The reaction Si-H + NH3 → Si-NH2 + H2 of one molecule with one Si-H bond in silicon-rich hydrogenated amorphous silicon nitride (SiN:H) with 13% H (modelled as Si52N56H16) (at one 1.49 Å bond picked for a low transition state, with the attacked Si bonded to 2 H and 2 N, and the leaving H to 1 Si, in the product) was studied in r2SCAN+rVV10 (remark: the glass is a bond-switching model), where its QTAIM charge of the attacked Si center equals 3.02 e and its QTAIM charge of the molecule's N atom equals -1.67 e.
The reaction Si-O + CH3OH → Si-OCH3 + H-O of one molecule with one Si-O bond in Si22C22O33H66 model of organosilicate glass (SiCOH) with a methyl-to-silicon ratio of 1 (at one 1.64 Å bond picked for a low transition state, with the attacked Si bonded to 3 O and 1 C, and the leaving O to 2 Si at an angle of 127° to the bond, before the molecule comes) was studied in r2SCAN+rVV10 (remark: the glass is a bond-switching model), where its QTAIM charge of the attacked Si center equals 3.14 e and its atoms-in-molecules (AIM) net charge of the leaving oxygen equals -1.64 e.